{"formula": "Hf2Ni4ZnAl", "sg": "P-3m1", "xc": "SevenNet-0 (machine-learned potential)", "remark": "without LO-TO splitting", "highest Γ-point phonon frequency [cm^-1]": 308}
{"formula": "1T-Li2NiO2", "case": "spins up-up-down", "xc": "r2SCAN", "net spin moment [μ_B/atom]": 0.13}